With r2SCAN, we obtain for P substituting for C (site 7 of 8) in W3Si5C8 (Pm) (1 in 16) an a-axis lattice constant of 5.820 Å, a unit cell dimension b of 3.158 Å, a lattice parameter c of 10.22 Å, an average distance from the dopant site to its 4 nearest neighbors of 2.286 Å and a relative variation of the volume per atom of 3.362 %.
Calculations on Mg2Ag3In (P-3m1) with vdW-DF3-opt1 (remark: doubtful: it includes the strain energy of another functional's geometry) yield a formation energy from the elements of -0.20 eV per atom.
Calculations on a (100) film of SrScP (about 10 Å thick (on the ordered crystal's own axes), with Zr for the outermost Sc) with EV93 yield an E_vac − EF of 3.03 eV.
Calculations on a Sn atom occupying a Si lattice site in MgRuRhSi (No. 216) (substitution level 1/8) with PBEsol yield an energy of substitution of 1.19 eV.
Calculations on MoAl4 (I4/m) with TM yield a density of states N(E) averaged over approximately EF ± 0.2 eV of 0.512 states/eV per atom.
Calculations on Ni8Sb (No. 139) with PBEsol yield a bulk modulus K of 213 GPa.
With HSE06, we obtain for Mg8Hf3ZrPb4 (I4/mmm) a mean atomic volume of 21.8 A^3/atom.
Calculations on a Mg atom occupying an Ag lattice site in TiMo5IrAg (No. 25) (substitution level 1/4) with r²SCAN+SOC yield a density of states N(E) averaged over approximately EF ± 0.4 eV of 0.917 states/eV per atom.